## Zn2MgLa4 in R-3m
r²SCAN results
μ0M: 0.022 T
P(EF): 0.0 %

## Gd2Ba2Si4O13 in C2/c
r²SCAN results
E_hull: 0.0 meV/atom
energy of cohesion: 6.60 eV per atom
mass density: 5.25 g/cm³

## MgLa3N in Cmmm
r²SCAN+rVV10 results
imaginary part of the interband dielectric function at 0.5 eV: 62
imaginary part of the interband dielectric function at 0.75 eV: 36
imaginary part of the interband dielectric function at 1 eV: 27
imaginary part of the interband dielectric function at 1.25 eV: 26
imaginary part of the interband dielectric function at 1.5 eV: 23
imaginary part of the interband dielectric function at 2 eV: 13

## CaSO3 in Ama2
r²SCAN results
hole effective mass along b: 1.3 m₀
hole effective mass along c: 3.2 m₀